First-principles data

According to vdW-DF3-opt1, Hg substituting for Al in Ba2CaAl2As4 in P-1 (1 in 8) (remark: doubtful: it includes the strain energy of another functional's geometry) has a substitution energy of 1.11 eV.